Compound; Symmetry; System; Theory; Remark; Result
m-hafnium oxide; -; selenium replacing oxygen, O site with 3 Hf ligands, mean bond length 2.08 Å, net spin moment 0 μB when the charge is +6 and 1 μB when it is +5, metastable geometry at charge +5; DD-r2SCAN; "it has rearranged away from the named sites; one charge is never the lowest (negative U); an unsure charge correction; the host also self-traps holes; such barriers missed their lab check, and real ones can be far lower"; "classical thermal barrier for hole capture from the 1D configuration-coordinate model, starting charge state +5 0.00 eV; Marcus-theory energy barrier to hole capture, initial charge +5 0.01 eV"
silicon-I; -; complex of substitutional carbon and copper at an interstitial site, spin magnetic moments of 1 and 0 μB in charge states 0 and -1, respectively, metastable in charge state 0; hybrid DFT (HSE06); "one charge is never the lowest (negative U); the pair isn't bound at some charges; one vibration describes it poorly; such barriers missed their lab check, and real ones can be far lower"; "classical electron capture barrier at charge 0 from the configuration coordinate diagram 0.01 eV; Marcus barrier height for electron trapping at the defect with charge 0 0.01 eV; Marcus-theory energy barrier to hole capture, initial charge -1 0.04 eV"
α-quartz SiO2; P3221; Mg on Si's site next to Sn on Si's site, net spin 0 μB at charge 0 and 1 μB at charge -1; hybrid DFT (HSE06); "it has rearranged away from the named sites; a lower electronic state was found; one vibration describes it poorly; such barriers missed their lab check, and real ones can be far lower"; "classical thermal barrier for hole capture from the 1D configuration-coordinate model, starting charge state -1 0.00 eV; Marcus-theory energy barrier to hole capture, initial charge -1 0.00 eV"
wurtzite gallium nitride; P63mc; gold replacing gallium, total magnetic moment 2 μB for q = 0 and 1 μB for q = -1; DFT (r2SCAN); "from an extrapolated curve; such barriers missed their lab check, and real ones can be far lower"; "classical electron capture barrier at charge 0 from the configuration coordinate diagram 0.46 eV; classical thermal barrier for hole capture from the 1D configuration-coordinate model, starting charge state -1 0.40 eV"
beta-Si3N4; P63/m; Ge on N's site, on the N site with 3 Si neighbours at a mean 1.73 Å, net spin 0 μB at charge +3 and 1 μB at charge +2, in a metastable form at charge +3; HISS; "a lower electronic state was found; one charge is never the lowest (negative U); one vibration describes it poorly; such barriers missed their lab check, and real ones can be far lower"; "classical thermal barrier for hole capture from the 1D configuration-coordinate model, starting charge state +2 0.27 eV; Marcus-theory energy barrier to hole capture, initial charge +2 0.20 eV"
monoclinic zirconia; P21/c; lithium replacing zirconium, total magnetic moment 1 μB for q = -2 and 0 μB for q = -3; DD-r2SCAN; "one charge is never the lowest (negative U); such barriers missed their lab check, and real ones can be far lower"; classical electron capture barrier at charge -2 from the configuration coordinate diagram 1.35 eV
IGZO (InGaZnO4); P2/m; complex of tin replacing gallium and a missing oxygen atom, cation-ordered structure, O site coordinated by 1 Ga + 3 In, average distance 2.15 Å, total magnetic moment 0 μB for q = +3 and 1 μB for q = +2, metastable configuration for q = +2; DD-r2SCAN; "one charge is never the lowest (negative U); the pair isn't bound at some charges; one vibration describes it poorly; from an extrapolated curve; such barriers missed their lab check, and real ones can be far lower"; "classical electron capture barrier at charge +3 from the configuration coordinate diagram 0.13 eV; Marcus barrier height for electron trapping at the defect with charge +3 0.04 eV; Marcus-theory energy barrier to hole capture, initial charge +2 0.07 eV"
alpha-alumina; -; ruthenium at an interstitial site, total magnetic moment 1 μB for q = +1 and 2 μB for q = 0; HISS; "the spin is unsure; such barriers missed their lab check, and real ones can be far lower"; "classical electron capture barrier at charge +1 from the configuration coordinate diagram 0.07 eV; Marcus barrier height for electron trapping at the defect with charge +1 0.08 eV"
4H-silicon carbide; P63mc; missing silicon atom, k configuration on the Si sublattice, M(q = -2) = 2 μ_B, M(q = -3) = 1 μ_B; hybrid DFT (HSE06); "the carrier changes its orbital on the way; from an extrapolated curve; such barriers missed their lab check, and real ones can be far lower"; classical electron capture barrier at charge -2 from the configuration coordinate diagram 0.01 eV
CuAu-I ordered GaInAs2; P-4m2; antisite arsenic on the indium sublattice, total magnetic moment 0 μB for q = +2 and 1 μB for q = +1; hybrid DFT (HSE06); such barriers missed their lab check, and real ones can be far lower; "classical electron capture barrier at charge +2 from the configuration coordinate diagram 0.01 eV; Marcus barrier height for electron trapping at the defect with charge +2 0.01 eV; classical thermal barrier for hole capture from the 1D configuration-coordinate model, starting charge state +1 0.08 eV; Marcus-theory energy barrier to hole capture, initial charge +1 0.07 eV"
β-gallium oxide; -; missing gallium atom, Ga site with 4 O ligands, mean bond length 1.84 Å, net spin moment 1 μB when the charge is -2 and 0 μB when it is -3, metastable geometry at charge -3; HISS; "one charge is never the lowest (negative U); an unsure charge correction; such barriers missed their lab check, and real ones can be far lower"; "classical electron capture barrier at charge -2 from the configuration coordinate diagram 0.15 eV; Marcus barrier height for electron trapping at the defect with charge -2 0.15 eV"
zinc-blende SiGe; F-43m; Pd on Si's site, an ordered alloy, net spin 1 μB at charge -1 and 0 μB at charge -2; DD-r2SCAN; "the spin is unsure; from an extrapolated curve; such barriers missed their lab check, and real ones can be far lower"; classical thermal barrier for hole capture from the 1D configuration-coordinate model, starting charge state -2 1.33 eV
diamond-cubic Ge; Fd-3m; interstitial Ge, net spin 0 μB at charge +2 and 1 μB at charge +1; hybrid DFT (HSE06); "one charge is never the lowest (negative U); one vibration describes it poorly; from an extrapolated curve; such barriers missed their lab check, and real ones can be far lower"; classical electron capture barrier at charge +2 from the configuration coordinate diagram 0.18 eV
w-aluminum nitride; -; missing nitrogen atom, total magnetic moment 0 μB for q = +3 and 1 μB for q = +2; DFT (r2SCAN); such barriers missed their lab check, and real ones can be far lower; "classical thermal barrier for hole capture from the 1D configuration-coordinate model, starting charge state +2 0.19 eV; Marcus-theory energy barrier to hole capture, initial charge +2 0.19 eV"
zinc-blende GaP; F-43m; Tc on Ga's site, net spin 1 μB at charge +1 and 0 μB at charge 0; DFT (r2SCAN); such barriers missed their lab check, and real ones can be far lower; "classical thermal barrier for hole capture from the 1D configuration-coordinate model, starting charge state 0 0.00 eV; Marcus-theory energy barrier to hole capture, initial charge 0 0.00 eV"